Computed values

1. NaNiFeAs₂ (space group I4̄m2): PET-OMat-S (machine-learned potential) modulus of rigidity (Hill average) 19.75 GPa, polycrystalline Young's modulus (Hill) 52.18 GPa, C11 102.5 GPa, C12 45.55 GPa, C13 37.78 GPa, C33 43.30 GPa
2. YScInN₃ (space group Imm2): DFT (PBEsol) calculated density 6.324 g/cm3, average nearest-neighbor distance 2.286 Å, cell length a 3.310 Å, b-axis lattice constant 4.695 Å, lattice constant c 9.824 Å, average In-site bond length (6 nearest neighbors) 2.361 Å
3. MnFeF₄ (space group Cmmm): PET-OMat-S (machine-learned potential) atomic volume 13.3 Å³/atom
4. GaSb: DFT (PBE) empirically estimated Vickers hardness 4.332 GPa, longitudinal wave speed cL in a polycrystal 3.956 km/s, polycrystalline transverse sound velocity 2.329 km/s, Debye temperature ΘD from the average sound velocity 247.1 K [lab value: Knoop hardness 4.48 GPa (sphalerite, varies by 0.27 GPa with indenter orientation), longitudinal speed of sound 4.26 km/s (298 K), transverse speed of sound 2.52 km/s, Debye temperature 265 K (bulk value)]
5. WFeCo₂P₂ (space group Pmc2₁): vdW-DF average DOS within approximately ±0.4 eV of the Fermi level 0.749 states/eV per atom, DOS spin polarization near EF -11.23 %, maximum local spin moment 2.026 μB
6. HfSi2Ge3 (space group P3m1): HSE06 hybrid DFT calculated band gap Eg 0.69 eV
7. ZrSi₂N₄ (space group Pm): HSE06@PBE calculated Eg^dir 3.392 eV
8. Fe₂CoAl (space group P4/mmm), [110]–[001] shear strain: +4.5%: DFT (PBEsol) average nearest-neighbor distance 2.382 Å, shortest bond length from Fe to its first coordination sphere 2.358 Å, maximum first-shell Fe–neighbour separation r_max 2.926 Å